Ge_Ga at the 180° domain wall parallel to (21-30) in hexagonal wurtzite GaN, an IDB* with a kink every 2½ cells, whose step moves those kinks, charge +1, one defect per 87 Å² of wall by HSE06 on r²SCAN+rVV10 geometries (remark: not checked against measurements; uncorrected for its images' field, which can attract the wall) => Ea for the wall step through the defect, easier direction 1.358 eV, energy barrier for the domain wall to step through the defect in the harder direction 1.359 eV, largest overall uphill energy for the domain wall to get past the defect, easier of the two directions 1.359 eV, ΔE_barrier for the DW to pass the defect, overall, harder direction 1.422 eV
Er in place of Al at the 180° domain wall on (11-20) in wurtzite AlN, the armchair inversion boundary, charge 0, one defect per 107 Å² of wall, wall moving held flat by HSE06 on r²SCAN+rVV10 geometries (remark: not checked against measurements) => Ea for the wall step through the defect, easier direction 1.834 eV, energy barrier for the domain wall to step through the defect in the harder direction 1.835 eV, largest overall uphill energy for the domain wall to get past the defect, easier of the two directions 2.127 eV, ΔE_barrier for the DW to pass the defect, overall, harder direction 2.127 eV, pristine-wall migration barrier for the same area of wall 2.017 eV
Zr_Zn at the 180° domain wall parallel to (21-30) in hexagonal wurtzite ZnO, an IDB* with a kink every 2½ cells, whose step moves those kinks, charge +2, one defect per 89 Å² of wall by HSE06 on r²SCAN+rVV10 geometries (remark: not checked against measurements; uncorrected for its images' field, which can attract the wall) => Ea for the wall step through the defect, easier direction 0.111 eV, energy barrier for the domain wall to step through the defect in the harder direction 0.112 eV, largest overall uphill energy for the domain wall to get past the defect, easier of the two directions 0.751 eV, ΔE_barrier for the DW to pass the defect, overall, harder direction 0.758 eV
Fe_Ti substitutional defect at the 180° DW on (110) in tetragonal PbTiO3, with a and b clamped to SrTiO3, charge -1, defect at (0.5, 0.5, 0.5) of the non-polar parent's cell, one defect per 91 Å² of wall by HSE06 on r²SCAN+rVV10 geometries (remark: not checked against measurements; uncorrected for its images' field, which can attract the wall; may not be converged with the cell's length) => Ea for the wall step through the defect, easier direction 0.186 eV, energy barrier for the domain wall to step through the defect in the harder direction 0.187 eV, largest overall uphill energy for the domain wall to get past the defect, easier of the two directions 0.466 eV, ΔE_barrier for the DW to pass the defect, overall, harder direction 0.467 eV
O_N at the 180° domain wall parallel to (11-20) in hexagonal wurtzite GaN, the armchair inversion boundary, charge +1, one defect per 114 Å² of wall, wall moving held flat by r²SCAN on r²SCAN+rVV10 geometries (remark: not checked against measurements; uncorrected for its images' field, which can attract the wall) => Ea for the wall step through the defect, easier direction 2.111 eV, energy barrier for the domain wall to step through the defect in the harder direction 2.111 eV, largest overall uphill energy for the domain wall to get past the defect, easier of the two directions 2.421 eV, ΔE_barrier for the DW to pass the defect, overall, harder direction 2.421 eV
Si impurity replacing Hf at the 180° DW on (010) in the polar o-phase (Pca2_1) of Hf0.5Zr0.5O2, with the tetragonal pattern kept and the polar layers in register, cations ordered in planes that alternate along c, charge 0, defect at (0, 0, 0) of the non-polar parent's cell, one defect per 53 Å² of wall, wall moving with oxygen staying in its cation tetrahedron by LDA on r²SCAN+rVV10 geometries (remark: not checked against measurements; the defect partly reverses its neighbours; may be far too low, as this method favours a form midway through the step) => Ea for the wall step through the defect, easier direction 0.104 eV, energy barrier for the domain wall to step through the defect in the harder direction 0.426 eV
O-site vacancy at the (100)-plane 180° domain wall in Pca2₁ orthorhombic HfO2, with the tetragonal pattern kept and the polar layers in register, charge +1, defect at (0.25, 0.75, 0.25) of the non-polar parent's cell, 3-fold O site, one defect per 51 Å² of wall, wall moving with oxygen staying in its cation tetrahedron by HSE06 on r²SCAN+rVV10 geometries (remark: not checked against measurements; the wall slides freely from some places; the fixed cell favours places midway through a step; depends on the cell's width; uncorrected for its images' field, which can attract the wall) => Ea for the wall step through the defect, easier direction 0.115 eV, energy barrier for the domain wall to step through the defect in the harder direction 0.142 eV, largest overall uphill energy for the domain wall to get past the defect, easier of the two directions 0.539 eV, ΔE_barrier for the DW to pass the defect, overall, harder direction 0.544 eV
Fe impurity replacing Hf at the 180° DW on (010) in the polar o-phase (Pca2_1) of Hf0.5Zr0.5O2, with the tetragonal pattern reversed and the polar layers in register, which is locally Pbca, cations ordered in planes that alternate along c, charge -1, defect at (0, 0, 0) of the non-polar parent's cell, one defect per 53 Å² of wall, wall moving with oxygen crossing the cation plane by HSE06 on r²SCAN+rVV10 geometries (remark: not checked against measurements; uncorrected for its images' field, which can attract the wall) => Ea for the wall step through the defect, easier direction 0.878 eV, energy barrier for the domain wall to step through the defect in the harder direction 0.933 eV, largest overall uphill energy for the domain wall to get past the defect, easier of the two directions 0.941 eV, ΔE_barrier for the DW to pass the defect, overall, harder direction 0.945 eV